c-BN:C (F-43m) with C_B on 3.12% of B sites, 2.7×10²¹ cm⁻³, periodic array of neutral dopants, at the undoped r2SCAN lattice, site symmetry 3m, no spin-orbit coupling by r²SCAN (remark: not checked against measurements) → calculated mean energy of the majority-spin C p level in the gap above the valence band edge 3.36 eV, calculated bottom of the majority-spin C p level in the gap above the valence band edge 3.08 eV, calculated top of the majority-spin C p level in the gap above the valence band edge 3.48 eV, in-gap C p-level filling (majority spin) 100 %, C weight of the majority-spin C p gap level 45 %
rock salt GaN with Zn on 4.17% of the cation sites and Ge on 4.17% of the cation sites, stress-free, one quasi-random Ga44Zn2Ge2N48 cell by HSE06 on r²SCAN+rVV10 geometries (remark: the same calculation in r2SCAN+rVV10 missed its lab check) → total energy difference with respect to the wurtzite phase 938.1 meV per formula unit
amorphous oxide with a metal composition of In:Ga:Zn = 5:1:6, O atom (bonded to 1 In and 3 Zn; 3.72 Å from the defect) at interstitial H (charge +1; as a hydroxyl; nearest metals Zn at 2.4 Å, Zn at 2.4 Å, In at 2.6 Å, Ga at 2.7 Å and In at 2.9 Å) by r²SCAN (remark: not checked against measurements; a learned potential made the glass; without the cell's charged background, about 0.2 eV higher per unit of positive charge; with the core hole its sign may differ) → initial-state O 1s core-level binding energy shift relative to the O average in the defect-free film 0.09 eV, O 1s binding energy shift without final-state effects, relative to the same atom in the absence of the defect -0.04 eV
surface reaction Ir(cyclo[C(CH2)CHCHCHCH])(cod)(ads) → Ir(cod)(ads) + cyclo[C(CH2)CHCHCHCH](ads) on Ir(100), cod: 1,5-cyclooctadiene by harmonic transition-state theory on rev-vdW-DF2 (remark: this method missed its lab check on barriers; an adsorbate's ring lies on the surface, and has nearly left its metal) → log10 of the rate constant of the forward reaction in s⁻¹ at 200 °C 7.6, log10 of the rate constant of the forward reaction in s⁻¹ at 300 °C 8.7, log10 of the rate constant of the forward reaction in s⁻¹ at 400 °C 9.5
decomposition of surface-bound CF3CO to surface-bound CCF3 and oxygen adatom on Rh(100) by r²SCAN+rVV10//rev-vdW-DF2 (remark: not checked against measurements) → reaction energy E_rxn, non-interacting separate adsorbates -0.32 eV
GaAs, B(i) center, charge -1, no free-carrier scattering by HSE06 (partly with r²SCAN force constants) + T-matrix and Boltzmann transport (remark: the same calculation in r2SCAN missed its lab check on dopants that give free carriers; the defect's scattering is probably a little low; from a small supercell, whose images affect the defect strongly) → critical defect concentration for a 10% drop in κ_L at 300 K 3e+18 per cm³, critical defect concentration for a 50% drop in κ_L at 300 K 4.3e+19 per cm³
clean rutile TiO2(110), ordered monolayer of the thiol C11H24S (R-SH → RS* + H*, R = undecyl, H* on a surface anion), 3.49 molecules per nm², 2 per cell by rev-vdW-DF2 (remark: not checked against measurements; sensitive to the slab's thickness; protons moved, so the layer isn't quite the equation's product) → reaction energy per molecule relative to the uncoated surface and gas-phase molecules (negative = favorable) -1.63 eV, SAM formation energy per area vs the unfunctionalized surface and gas-phase precursor (favorable when negative) -5.7 eV/nm²
fluorinated (-111)-oriented slab of monoclinic ZrO2 with 18.0 × 10¹⁴ fluorine atoms per cm², reaction Zr(HCOO)3* + F* → Zr vacancy + ZrF(HCOO)3(g) at a top Zr atom (originally bonded to 6 F; already out on the surface, 6.4 Å from its lattice site), in a rebuilt form of the surface, 1.33 nm² cell by ωB97M-V//r²SCAN+rVV10 (remark: not checked against measurements; includes a rearrangement of the surface; the surface has many rebuilt forms, and lower ones may exist; the surface is metastable, as it has a lower form) → energy to desorb the etch product 3.95 eV
gas-phase reaction between VOCl3 and SiF2 yielding the insertion product VO(SiClF2)Cl2 by ωB97M-V//ωB97X-D3(BJ) (remark: this method missed its lab check on transition metals' reaction enthalpies; a species has a lower, rearranged form) → enthalpy change from reactants to products at 298 K -121.4 kJ/mol, Gibbs free energy of reaction at 100 °C and 1 bar -61.4 kJ/mol, Gibbs free energy of reaction at 200 °C and 1 bar -44.2 kJ/mol, Gibbs free energy of reaction at 300 °C and 1 bar -27.1 kJ/mol, Gibbs free energy of reaction at 400 °C and 1 bar -9.9 kJ/mol
SiH3(NiPr2) on an initially clean (10-10) surface of GaN, coverage 1.01 per nm², intact by r²SCAN+rVV10 (remark: not checked against measurements; at best metastable, as a reacted form is lower in r2SCAN+rVV10) → adsorbate binding energy E_b (more negative = stronger binding) -1.38 eV
Ru (P63/mmc), cleavage through a sheet of In on Ru sites in the (0001) plane, 3.95 In per nm² or 1 per 4 primitive cells of the plane, neutral cell, cut between atomic planes 2.13 Å apart, with In on the relaxed surface after cleaving by r²SCAN (remark: r2SCAN probably overstates the clean faces' magnetism) → partial charge on indium from Bader analysis 0.43 e, shortest In-Ru interatomic distance 2.794 Å, height of indium relative to the outermost substrate atom 0.70 Å
interstitial Au in amorphous Zr41Si11N48, relaxed from the largest voids, mean over sites by r²SCAN (remark: a learned potential made the glass) → Au Bader charge in the transition state for the lowest-barrier migration hop -1.10 e, V_B(Au) at the TS of the lowest-E_a hop 26.8 Å^3, local magnetic moment of Au at the transition state of the lowest-barrier jump 0 μ_B, distance from Au to its nearest atom at the easiest hop's saddle 2.41 Å
ferroelectric orthorhombic HfO2, N(O) center, on the O site with 3 Hf neighbours at a mean 2.10 Å, net spin 1 μB at charge +2 and 0 μB at charge +1, in a metastable form at charge +2 by HSE06 (remark: such barriers missed their lab check, and real ones can be far lower) → classical electron trapping barrier from configuration-coordinate potential energy curves, defect charge +2 before capture 2.24 eV, Marcus electron-capture barrier, q = +2 1.79 eV, E_b (Marcus), hole capture, q = +1 0.00 eV
clean InP(110), reaction Zn(C2H5)2(g) → ZnC2H5* + C2H5* (dissociative adsorption; ZnC2H5 goes to the P atom and C2H5 to the In atom) at two top atoms that face each other across a trough (bare In and bare P), 1.47 nm² cell by HSE06-D3(BJ)//r²SCAN+rVV10 (remark: its k-points omit Γ, so the gap may be too wide) → calculated thin-slab band gap including surface states before the reaction 2.37 eV, position of the slab's highest filled level on the vacuum scale prior to the reaction step -5.83 eV, slab LUMO energy relative to vacuum before the reaction step -3.46 eV, calculated thin-slab band gap including surface states at the transition state 2.38 eV, calculated post-reaction bandgap of the thin slab with surface states included and the products still adsorbed 2.31 eV
second transition state in the aqueous oxidation of the Ge-Si bond of GeH2(SiH3)-SiH3 (a cluster model of SiGe) by H2O2, 2 further explicit waters, etchant at 1 mol/L, multistep oxidation; at this point: Ge-O forms, Ge-Si breaks, O-O breaks and H transfer by B3LYP-D4/C-PCM → length of the Ge–Si bond to the leaving group 2.504 Å, imaginary frequency magnitude 501 cm-1, d(Ge–O) of the forming bond 2.658 Å, angle between the incoming and leaving groups at the reaction center 41 degrees
Ni (Fm-3m), Br–vacancy complex, ferromagnetic, vacancies in equilibrium, under 1 bar each of HBr and H2, if no compound forms by PBEsol on rescaled RPBE geometries (remark: not checked against measurements) → log10 of the equilibrium concentration of dissolved Br in atoms per host atom at 100 °C -40.6, log10 of the equilibrium concentration of dissolved Br in atoms per host atom at 400 °C -24.3, log10 of the equilibrium concentration of dissolved Br in atoms per host atom at 800 °C -16.7
monoclinic ZrO2, nearest-neighbor Ta(Zr)–La(Zr) pair, charge -1, spin 1/2, about C1 symmetry, nucleus: Zr with 7 O at 2.05 to 2.27 Å, 3.41 Å from the atom with the most spin by PBEsol on HSE06 geometries (remark: hardly checked against measurements for such a metal; the isotropic part is numerically unsure by about 3 MHz; the isotropic part lacks core polarization) → ⁹¹Zr Fermi contact term A_iso -13.6 MHz
wurtzite ZnO (P63mc), Ag on Zn's site next to N on O's site, charge -1, spin 1/2, about C3v symmetry, nucleus: O with 4 Zn at 1.95 to 1.99 Å, 3.29 Å from the atom with the most spin, mean of 6 alike by HSE06 → smallest-magnitude principal value of the ¹⁷O hyperfine tensor 1.31 MHz, ¹⁷O principal hyperfine coupling constant (middle by magnitude) 1.77 MHz, principal component of A(¹⁷O) with the largest absolute value 1.92 MHz, core contribution to the ¹⁷O Fermi contact term -0.08 MHz
luzonite Ga0.75Al0.25As (P-43m), W(Al) center, an ordered alloy by r²SCAN with HSE06 band edges (remark: such peaks were too low in GaN) → peak emission energy E_em for hole capture at charge 0 (if radiative) 0.96 eV
Mo3Si (Pm-3n), He(i) center, most stable site, He next to 3 Mo and 2 Si by r²SCAN → shortest He-Mo interatomic distance 1.93 Å, shortest He-Si interatomic distance 2.29 Å, d(He–nearest ideal Mo site) 1.73 Å
GaEt3 adsorbed on amorphous Al2O3 with 7.2 F per nm², coverage 0.90 per nm², intact by r²SCAN+rVV10 (remark: one small patch, and a learned potential made the glass; the surface is metastable, as it has a lower form; a bond of the surface opens) → surface preparation energy (distortion to the adsorption geometry) 1.37 eV, adsorbate preparation energy 1.49 eV, adsorbate-surface interaction energy relative to the deformed fragments -3.94 eV, nonlocal dispersion contribution to the adsorption energy -0.56 eV
rutile SnO2 (P42/mnm), Cd(Sn) center, charge 0, spin 1, about D2h symmetry, nucleus: O with 2 Sn at 2.04 to 2.05 Å and 1 Cd at 2.15 Å, with the most spin, mean of 4 alike by PBEsol on HSE06 geometries → a_iso(¹⁷O) -13.6 MHz, A_dip(¹⁷O) (A∥ = A_iso + 2A_dip) -17.7 MHz, oxygen-17 quadrupole coupling constant (QCC) 7.98 MHz, Voronoi spin population of the atom 0.229 electrons
gas-phase dissociation SiEt(NMe2)2 → SiEt(NMe2) + NMe2 by CCSD(T)//ωB97X-D3(BJ) (remark: not checked against measurements) → BDE(0 K) 2.26 eV
MgZn3Se4 (P-43m), Ge on Zn's site, an ordered alloy by DD-RSH-CAM (remark: a charge may not be stable) → double donor level (2+/+) above E_v 1.66 eV, double donor level (2+/+) below E_c 1.71 eV, donor level (+/0) above E_v 1.85 eV, donor ionization energy (+/0) 1.52 eV
clean Cu(100) surface, F atom (bonded to 2 Cu of the surface; one of 2 alike) of reacted XeF2 (split into Xe (on Cu) and 2 × F (on Cu)), coverage 0.99 per nm² by RPBE ΔSCF on r²SCAN+rVV10 geometries (remark: its lab check passed, but had no case like this; other products may be lower) → F 1s binding energy (referenced to the Fermi level, calibrated to one measured line) 682.86 eV
beta-Ga2O3, nearest-neighbor Ti(Ga)–Ca(Ga) pair, charge +1, spin 1/2, on the Ga site with 6 O at a mean 2.00 Å and the Ga site with 6 O at a mean 2.00 Å, about C1 symmetry, nucleus: Ga with 6 O at 1.93 to 2.07 Å, 2.07 Å from the atom with the most spin by DD-PBE0 on HSE06 geometries → ⁶⁹Ga quadrupolar coupling constant C_Q 15.7 MHz, Voronoi spin population of the atom -0.005 electrons
amorphous oxide with a metal composition of In:Ga:Zn = 2:1:2, metal with a share of the trapped electrons at an O vacancy (charge 0) by r²SCAN ΔSCF (remark: not checked against measurements; a learned potential made the glass; some sites may ionize in a larger cell; some sites include a lasting rearrangement of the glass) → avg. ΔBE(Zn 2p) (12 Zn sites, vs. mean Zn BE of the defect-free film) 0.10 eV, lower end of the range of Zn 2p binding-energy shifts ΔE_b at 12 Zn sites (zero at the Zn mean of the film without defects) -0.26 eV, Zn 2p core-level shift (CLS) from the mean Zn 2p BE of the defect-free film, maximum across the 12 sites that are Zn 0.51 eV, 1σ spread of the Zn 2p core-level binding-energy shift over 12 sites where that atom is Zn 0.25 eV
Ti2AlC (P63/mmc), vacancy-assisted Cd migration, on Al's site, paired with a vacancy of Al by r²SCAN (remark: not checked against measurements) → solute–vacancy binding enthalpy at 0 K (positive when the pair is bound) 0.12 eV
ML WS2, one impact of a neutral 15 eV Ar atom, incident along the normal, on a line that passes 0.49 Å from S at the top and 1.42 Å from W 1.6 Å below the top, slab at 0 K, depths below the host's highest atom, negative above it by r²SCAN molecular dynamics (remark: one trajectory, not a mean) → lattice kinetic energy of the slab at time 578.9 fs 3.09 eV
interstitial H in amorphous In-Ga-Zn-O with an In:Ga:Zn atomic ratio of 3:1:2, mean over samples by HSE06 (relaxed in HSE06) + transition-state theory with r²SCAN prefactors (remark: a learned potential made the glass; the activation energy is too high, to judge by measurements) → log10 of the effective defect diffusivity in cm²/s at 100 °C, Fermi level at the conduction band minimum, including trapping at charge -1 -17.5, log10 of the effective defect diffusivity in cm²/s at 200 °C, Fermi level at the conduction band minimum, including trapping at charge -1 -14.1
near-interface Si_C defect in SiO2/4H-SiC(1-100), 5.6 Å into the 4H-SiC from interface 1, at a site bonded to 4 Si by HSE06 (remark: one site in one model; this method missed its lab check) → U_eff = E(q+1) + E(q−1) − 2E(q) at q = +1 0.49 eV
reaction of W(CH3)5(NH2) with NH3 to form W(CH3)4(NH2)2 and CH4 in the gas phase by ωB97M-V//ωB97X-D3(BJ) (remark: this method missed its lab check on activation energies) → enthalpy of the singlet transition state relative to the separated reactants at 298 K 55.0 kJ/mol